Calculated properties

With PBE, we obtain for PbSi$_{2}$CGe$_{2}$ (space group Imm2, #44) (on the lattice of SnSi2CGe2) a density of states within about 0.2 eV of the Fermi energy of 0.262 states/eV per atom.